DFT results

HSE06+D3 predicts that monoclinic C₆H₄BBrO₂ (C2/c) (-1.5% isotropic strain within the (001) plane) has a computed minimum direct band gap of 4.848 eV.
r2SCAN meta-GGA predicts that orthorhombic Mg2 Pd1 Sr1 (Cmcm) (keeping the SrMg₂Cu lattice) has a reflectance at 589 nm of 66.01 %, a real refractive index (589 nm) of 1.288, a k (589 nm) of 3.150, a real refractive index (193 nm) of 0.703 and a k (193 nm) of 1.119.